Calculated properties

When the aqueous conversion of [Zr(C4H4O5)(OH)2(H2O)2] (pentagonal bipyramidal, singlet, ligand bound by 1 alcohol OH and 2 carboxyl O, protonated at coordinated alcohol O) to [Zr(C4H5O5)(OH)3(H2O)] (octahedral, singlet, ligand bound by 1 alcohol OH and 1 carboxyl O, protonated at carboxyl O and coordinated alcohol O) (balanced by liquid water; ligand, in any protonation state: L-malate) is calculated with ωB97M-V/SMD//B3LYP-D4 with 12 explicit outer waters and a learned potential's vibrations (remark: not checked against measurements; unsure by about 10 kJ/mol), the standard-state Gibbs free energy change (25 °C) is 21.0 kJ/mol.